r2SCAN molecular dynamics gives the recoil ejection of Fe from the surface of pristine iron (100) surface (outward impulse perpendicular to the surface on the uppermost Fe atom with 9 Fe–Fe bonds to the slab, recoil energy 5.865 eV, 0 K cell of area 0.65 nm², single simulation) a potential energy gained by the system at time 13.22 fs of 0.66 eV, a potential energy gained by the system at time 24.24 fs of 1.59 eV, a potential energy gained by the system at time 39.38 fs of 2.75 eV, a potential energy gained by the system at time 54.33 fs of 3.58 eV, a potential energy gained by the system at time 76.26 fs of 4.38 eV and a potential energy gained by the system at time 103.95 fs of 4.87 eV. r2SCAN predicts that vacancy-assisted Y migration in hexagonal TaN (P-6m2) (substituting for Ta, as a complex with a vacant Ta site) has a Q_Bader(Y), lowest-energy state of 1.71 e, an Y magnetic moment in the lowest-energy configuration of 0 Bohr magnetons, a ΔV_rel (ground state) of 1.8 Å³, a closest Y-N contact in the lowest-energy structure of 2.26 Å and a closest Y-Ta contact in the lowest-energy structure of 2.87 Å. LC-ωPBE-D3(BJ)/SMD//B3LYP-D4 predicts that the HF2⁻-mediated breaking of the Si–H bond of SiH2(NH2)–H in water (cluster model for H-rich nitride or polysilazane) (with 3 extra explicit water molecules and 1 M etchant, via an associative route) (remark: this method missed its lab check; the change with temperature is unreliable; probably overstates the barrier, as another protonated group would leave first) has a log10 k (Eyring, per bond, k in s⁻¹, 80 °C, 1 M etchant) of 1.8. HSE06 gives a substitutional Hf atom in diamond (C) (charge -1, spin 1/2, about D2d symmetry, nucleus: C with 4 C at 1.53 to 1.55 Å, 4.38 Å from the atom with the most spin, mean of 8 alike) a smallest-magnitude principal value of the ¹³C hyperfine tensor of 9.17 MHz, a ¹³C hyperfine principal value A2 (intermediate in magnitude) of 9.36 MHz, a ¹³C hyperfine tensor eigenvalue with the largest absolute value of 10.1 MHz and a core contribution to A_iso(¹³C) of 0.16 MHz. RPBE-D3//r2SCAN+rVV10 predicts that SiHCl3 adsorbed on bare hexagonal La2O3(0001) (coverage 0.83 per nm², intact) (remark: not checked against measurements; at best metastable, as a reacted form is lower in r2SCAN+rVV10) has an adsorption energy E_ads (negative = exothermic) of -1.01 eV. LAK on r2SCAN geometries gives a Ga atom (bonded to 4 O at 1.80 to 1.89 Å) (the 3rd highest in coupling of 3 such) in amorphous InGaZnO_x (In/Ga/Zn molar ratio 2/1/2) (quenched structure 6, no defects) (remark: such values missed their lab check; a learned potential made the glass) a ⁷¹Ga quadrupolar coupling constant C_Q of 10.3 MHz. r2SCAN gives vacancy-assisted Cd migration in orthorhombic TiSi2 (Fddd) (substitutional on the Si site, paired with V_Si, lattice parameters a < b < c) a net Bader charge of the Cd atom in the transition state of -0.22 e, a magnetic moment of Cd at the transition state of 0 Bohr magnetons, a saddle-point relaxation volume of 13.7 Å³, a shortest Cd–Si separation in the transition-state geometry of 2.63 Å and a shortest Cd–Ti separation in the transition-state geometry of 2.66 Å. PBEsol gives the band of the symmetric N-H stretch of NH2 bonded to Hf (2 modes per cell) at the reacting site after the step N-H* + N-Hf(NH2)3* → (N)2Hf(NH2)2* + NH3 (earlier: HfCl4 binds at N-H and loses Cl as HCl, then NH3 replaces the grafted group's Cl with NH2, releasing HCl (three times)) on AlN(10-10) with 1 ML NH2 atop surface Al and 1 ML H atop surface N (one per site) (cell area 0.9 nm²) (remark: not checked against measurements; the product may have lower forms; rough, from few k-points) an in-plane infrared intensity Ix + Iy per cell of 82 km/mol. harmonic transition-state theory on optB88-vdW//rev-vdW-DF2 predicts that the reaction CH3OH* → CH2OH* + H* on Mo(110) precovered with 1.1 PhMe per nm² (1.75 nm² cell) (remark: the same calculation in rev-vdW-DF2 missed its lab check on clean surfaces' barriers; any barrier to entering the layer is left out) has a log₁₀ of the reaction probability per gas-surface collision at 300 °C, without blocking by the layer of -3.1. r2SCAN+rVV10 predicts that the reaction Hf-O + NH3 → Hf-NH2 + H-O of one molecule with one Hf-O bond in amorphous-phase Hf2Si2O5N2 (for cleavage of one 2.02 Å bond selected for a low transition-state energy, where the attacked Hf has 6 O neighbors and the departing O has 2 Hf neighbors, with an Hf–O–Hf angle of 104°) (remark: barely checked against measurements; a learned potential made the glass; other bonds change too; probably about 0.2 eV too low, to judge by coupled cluster on molecules; the search is unsure in glasses with a metal; includes a lasting rearrangement of the glass) has an E(TS) − E(free molecule) − E(empty glass) of -0.18 eV. r2SCAN+rVV10 predicts that the band of the skeletal bend at CH bonded to two C and Hf (mixed with the bend of CH bonded to two C and Hf; skeletal bend at Hf bonded to five C, N and two O; the higher in wavenumber of 2 such; 2 modes per cell) at the reacting site before the step O-Hf(C5H5)(NMe2)(OH)* + H2O → O-Hf(C5H5)(OH)2* + HNMe2 (earlier: HfCp(NMe2)3 binds at O-H and loses NMe2 as HNMe2, then H2O replaces the grafted group's NMe2 with OH, releasing HNMe2) on α-cristobalite SiO2(101) surface with 4.9 single silanol groups per nm² (cell area 1.6 nm²) (remark: such values missed their lab check in r2SCAN+rVV10) has an ω_harm (intensity-weighted mean) of 862 cm^-1. HSE06 gives the Al–Ca complex (Al_Y–Ca_Y) in bixbyite Y2O3 (charge 0, spin 1/2, on the Y site with 6 O at a mean 2.28 Å and the Y site with 6 O at a mean 2.28 Å, about C1 symmetry, nucleus: O with 1 Al at 1.88 Å and 3 Y at 2.40 to 2.59 Å, 2.72 Å from the atom with the most spin) (remark: a lower, rearranged state exists) a smallest-magnitude principal value of the ¹⁷O hyperfine tensor of 2.90 MHz, a ¹⁷O HFC principal value Aii (second largest in magnitude) of 3.24 MHz, a principal component of A(¹⁷O) with the largest absolute value of -46.2 MHz and a core-polarization contribution to the ¹⁷O isotropic hyperfine coupling constant of 14.0 MHz. DD-PBE0 on HSE06 geometries gives Ni on Al's site in alpha-Al2O3 (R-3c) (charge -2, spin 1/2, about C1 symmetry, nucleus: O with 3 Al at 1.78 to 1.87 Å, 2.37 Å from the atom with the most spin) a ¹⁷O isotropic hyperfine coupling constant of -3.76 MHz, an A_dip(¹⁷O) (A∥ = A_iso + 2A_dip) of -1.64 MHz, a ¹⁷O quadrupolar coupling constant CQ of 3.12 MHz and a Voronoi atomic spin population ρ of 0.004 electrons. HSE06 on r2SCAN geometries predicts that an H atom (neighbours Ga at 1.66 Å (which has 4 O), Ga at 1.75 Å (4 O); nearest O at 2.35 and 2.40 Å) at an O vacancy with one H 3.9 Å away (charge -1; as H on metal; the missing O was bonded to 1 In, 2 Ga and 1 Zn; the metals nearest to the vacant site are Ga at 1.8 Å, In at 2.0 Å, In at 2.2 Å, Zn at 2.5 Å and In at 3.2 Å) in amorphous InGaZnO_x (In/Ga/Zn molar ratio 1/2/1) (remark: such values missed their lab check, which had only other elements; a learned potential made the glass; the structure isn't a minimum in HSE06; metals trap two of the electrons, and in HSE06 such forms are almost never as stable as charge +1) has a C_Q(²H) of 0.092 MHz and an EFG asymmetry parameter η of 0.12. PBEsol predicts that a 6-atom Mn cluster on bare β-Mo2N(001) (most stable configuration found, no reaction with the surface) (remark: the same calculation in r2SCAN+rVV10 missed its lab check; rests on an intact structure that is metastable against reacting with the surface) has an island binding energy per atom with respect to well-separated adatoms (> 0 if bound) of 0.42 eV, a reaction energy for cluster(N) → cluster(N−1) + isolated adatom, all adsorbed of 0.57 eV, a cluster binding energy per atom with respect to atoms in vacuum (> 0 if bound) of 3.77 eV, an energy to split into supported clusters of 4 and 2 atoms of 0.93 eV and an energy to split into supported clusters of 3 and 3 atoms of 1.05 eV. rev-vdW-DF2 gives an ordered monolayer of the carboxylic acid C12H22O2 (R-COOH → RCOO* + ½ H2, R = undec-10-enyl) on bare W(110) (4.72 molecules per nm², 1 per cell) (remark: this kind of calculation missed its lab check; such changes were mostly too negative; a carboxylate has bent over, and binds through its carbon too) a coating-induced work function change of -0.81 eV. PBEsol + spin-orbit coupling + Landauer transport gives the (31-41) twin boundary in hcp Hf (remark: the same calculation in r2SCAN missed its lab check) a resistance-area product of 2.86 fΩ m², a mean electron reflection probability of 59.1 % and a Landauer conductance per unit cross-sectional area of 0.2065 ×10¹⁵ S/m². PBE0-D3(BJ)//ωB97X-D3(BJ) predicts that the gas-phase abstraction Sc(MeCp)3 + OH → Sc(cyclo[C(CH2)CHCHCHCH])(MeCp)2 + H2O (remark: the same calculation in ωB97M-V missed its lab check on transition metals' reaction enthalpies) has a reaction enthalpy ΔHr (298 K) of -145.8 kJ mol⁻¹. PBEsol on HSE06 geometries gives the N–S complex (N_O–S_O) in B4 ZnO (charge 0, spin 1/2, about Cs symmetry, nucleus: Zn with 3 O at 1.96 to 1.99 Å and 1 N at 1.97 Å, 1.97 Å from the atom with the most spin, mean of 2 alike) a quadrupole coupling constant of ⁶⁷Zn of 6.58 MHz and a Voronoi atomic spin population ρ of 0.035 electrons. r2SCAN-D4/SMD//B3LYP-D4 gives OH⁻-induced splitting of Sn(OH)F2-OSn(OH)3 (SnO2 model cluster) at its Sn–O bond under aqueous conditions (hydrolytic pathway, 1 M etchant, 3 added explicit waters) (remark: this method missed its lab check; includes the metal's uptake of water; the metal may hold too few waters; forms with a further bridge, which can be much lower, were left out) a ΔG of the reactant complex vs. separated reactants (25 °C) of -222.1 kJ mol⁻¹, a relative Gibbs free energy of the Sn–O cleavage TS at 25 °C (separated reactants = 0) of -165.4 kJ mol⁻¹ and a free energy of the product complex with respect to the isolated reactants at 25 °C of -178.1 kJ mol⁻¹. ωB97M-V/C-PCM//B3LYP-D4 gives Si–Si bond rupture on H₂O attack in aqueous medium (silicon represented by the cluster Si(OH)3–SiF3) (pure water, 3 explicit water molecules added, associative alternative to the lowest pathway identified) (remark: this method missed its lab check) an activation free energy at 25 °C (largest rise from the reactants or any earlier minimum) of 64.9 kJ mol⁻¹. r2SCAN predicts that an In atom (bonded to 5 O; 3.33 Å from the defect) at an O vacancy holding two H (charge +2; as one H on metal and a hydroxyl; the missing O was bonded to 3 In; nearest metals In at 1.9 Å, In at 2.2 Å, In at 2.7 Å, In at 3.1 Å and In at 3.3 Å) in amorphous In-Zn-O with In:Zn = 5:1 (remark: such values missed their lab check, which had only other elements; a learned potential made the glass) has an indium-115 quadrupolar coupling C_Q of -144 MHz and an EFG asymmetry parameter η of 0.54. PW6B95-D3(BJ)//ωB97X-D3(BJ) gives the gas-phase abstraction Ru(CH3)Cp(CO)2 + NH2 → Ru(CH2)Cp(CO)2 + NH3 (remark: the same calculation in ωB97M-V missed its lab check on activation energies) an enthalpic barrier at 298 K from infinitely separated reactants along the doublet reaction path of 8.9 kJ mol⁻¹. r2SCAN predicts that cubic BAs (F-43m) (under uniaxial compression along [111], all other stress components relaxed) has a stored elastic energy at 0.8% strain in compression of 0.9 meV/atom, a stored elastic energy at 2% strain in compression of 6.0 meV/atom, a stored elastic energy at 4% strain in compression of 24.9 meV/atom, a stored elastic energy at 6% strain in compression of 57.8 meV/atom, a stored elastic energy at 8% strain in compression of 105.7 meV/atom and a stored elastic energy at 10% strain in compression of 169.6 meV/atom.